zinc at the symmetric [-111] tilt boundary Σ13 (431) of bcc molybdenum (solute coverage 0.99 atoms/nm²) was studied in RPBE (remark: the same calculation in r2SCAN missed its lab check), where its ΔE_seg of the lowest-energy segregation site vs. the most stable bulk Mo site (negative = favourable) equals -0.33 eV.
W diffusion along the coincidence interface of Mo(110) with Ti-terminated TiN(111) (14:13 surface unit cells, twist angle 0.8°, in-plane strain in TiN of 0.2% and -2.7%) was studied in PBEsol (remark: the same calculation in r2SCAN missed its lab check; an idealized interface), where its segregation energy from the energetically most favorable site in bulk molybdenum (negative if exothermic) equals 0.01 eV.